crystal & symmetry & system & method & wavenumber below which modes carry 50% of the heat in a polycrystal with 100 nm grains [cm-1] & wavenumber below which modes carry 90% of the heat in a polycrystal with 100 nm grains [cm-1] \\
\hline
Ca2NbMoO6 & P21/c & at 300 K & r²SCAN+U & 90 & 269 \\
RhCoNiO4 & P4122, No. 91 & at 300 K & r²SCAN+U & 89 & 200 \\
MoScMgO4 & Imma, No. 74 & at 300 K & r²SCAN+U & 107 & 278 \\
Ga2Te3 & I41md & at 600 K & r²SCAN+rVV10 & 29 & 106 \\
scandium orthovanadate & Cmcm, No. 63 & at 300 K & r2SCAN & 107 & 304 \\
CuGaTeSe & Cc & at 300 K & r²SCAN+rVV10 & 49 & 102 \\
Mg2VF6 & P42/mnm & at 600 K & r²SCAN+U & 119 & 277 \\
orthorhombic dicalcium silicide & - & at 300 K & r2SCAN & 76 & 198 \\
olivine-type HoNaGeO4 & - & at 600 K & r2SCAN & 64 & 217 \\
YAgTe2O8 & I-4 & at 600 K & r2SCAN & 54 & 248 \\
Sr3Al4O9 & P-1 & at 300 K & r2SCAN & 59 & 267 \\
BaTa2O6 & C2/m & at 300 K & r2SCAN & 83 & 413 \\
ZnMnWO6 & P42nm & at 600 K & r²SCAN+U & 80 & 264 \\
lanthanum ytterbium oxide perovskite & - & at 300 K & r2SCAN & 56 & 237 \\
delafossite AgFeO2 & R-3m & at 600 K & r²SCAN+U & 120 & 285 \\
Ta2Ni2Mg2O9 & P-3c1, No. 165 & at 300 K & r²SCAN+U & 75 & 176 \\
ordered Sr0.5Ca0.5SnO3 & Pmc21, No. 26 & at 600 K & r2SCAN & 77 & 386 \\
LaAlP2O8 & P-3, No. 147 & at 300 K & r2SCAN & 169 & 448 \\
RbNdW2O8 & C2/c & at 300 K & r2SCAN & 59 & 332 \\
SnIn2TeO8 & Cmmm, No. 65 & at 600 K & r2SCAN & 106 & 250 \\
In2SrSe4 & Cccm, No. 66 & at 300 K & r²SCAN+rVV10 & 41 & 102 \\
magnesium tin nitride & I-42d, No. 122 & at 300 K & r2SCAN & 100 & 259 \\
Li3AlH6 & R-3 & at 300 K & r2SCAN & 121 & 192 \\
Na2BaMgP2O8 & P-3, No. 147 & at 300 K & r2SCAN & 96 & 253 \\
Bi3FeO7 & P21 & at 600 K & r²SCAN+U & 39 & 203 \\
VY3O6 & Cmc21, No. 36 & at 600 K & r²SCAN+U & 70 & 253 \\
Mg2GaPN4 & Pmn21 & at 300 K & r2SCAN & 133 & 309 \\
NiMgF6 & R-3, No. 148 & at 600 K & r²SCAN+U & 82 & 285 \\
HfB2O5 & P21/c, No. 14 & at 600 K & r2SCAN & 93 & 627 \\
Ti4Y2O11 & C2/c, No. 15 & at 600 K & r2SCAN & 77 & 366 \\
α-SnMnLi2S4 & - & at 300 K & r2SCAN & 49 & 113 \\
MgP2 & Pna21, No. 33 & at 300 K & r2SCAN & 79 & 195 \\